cubic Y$_2$O$_3$, point defect $\mathrm{Va_{O}}$, charge +1, spin 1/2, about C1 symmetry, nucleus: Y with 5 O at 2.18 to 2.30 Å, 4.25 Å from the atom with the most spin by DD-PBE0 on HSE06 geometries (remark: hardly checked against measurements for such a metal; the orbital term is left out, and may be large; the isotropic part lacks core polarization) -> ⁸⁹Y isotropic hyperfine coupling constant -56.4 MHz, ⁸⁹Y dipolar hyperfine coupling constant T (A∥ = A$_{iso}$ + 2T) -4.30 MHz